DFT results

| crystal | system | theory | remark | E_seg (atomic layer 5 → 1, negative = favorable) [eV] | segregation energy E(atomic layer 2) − E(atomic layer 5) [eV] | fifth-to-third atomic layer segregation energy ΔE_seg (negative when energetically favored) [eV] | segregation energy from layer 5 to layer 4, negative if favorable [eV] |
|---|---|---|---|---|---|---|---|
| unpassivated clean GaN(112̄0) surface | neutral Be atom on Ga's site, in-plane supercell area 1.14 nm² | rev-vdW-DF2//r²SCAN+rVV10 | r2SCAN+rVV10 missed its lab check; may include the trapping of the dopant's carrier | -0.73 | -0.18 | -0.05 | -0.03 |